Simulation summary

With LDA on r2SCAN+rVV10 geometries, we obtain for a freestanding ZrO2 membrane with (111) faces and 6 cation layers, derived from the polar oIII polymorph (Pca2_1) (polar axis c, with 1 × (OH⁻ added on the positive face and H⁺ added on the negative face), doped with 1 Al for Zr and 1 interstitial H per 46 Å² cell, dopants in the outermost cation layer at the polarization's positive face) (remark: not checked against measurements) an energy of solution of aluminum from corundum and H2O, forming monoclinic ZrO2 of -0.422 eV per Al. With LDA on r2SCAN+rVV10 geometries, we obtain for a free-standing (110) film of 6 cation layers cut from rutile (P42/mnm) TiO2 (2×1 cell, bare, doped with 1 Al for Ti and 1 interstitial H per 38 Å² cell, dopants in the second cation layer) (remark: not checked against measurements) a solution energy (taking up corundum and H2O and giving off rutile TiO2) of -0.340 eV per Al and a Δ(E_vac,near − E_vac,far) on doping (faces near to and far from the dopants) of 0.09 eV. Calculations on a free-standing (101) film of 6 cation layers cut from tetragonal (P42/nmc) HfO2 (indexed on a 3.6 × 3.6 × 5.2 Å cell, with 2 H2O taken up on each face, doped with 2 Al for Hf and 1 O vacancy per 45 Å² cell, dopants in the second cation layer at the face with the lower vacuum level before doping) with r2SCAN+rVV10 (remark: not checked against measurements; includes the doped film's leaving its phase) yield an E_sol(Al) w.r.t. α-Al₂O₃ and monoclinic HfO2 of 0.544 eV per Al.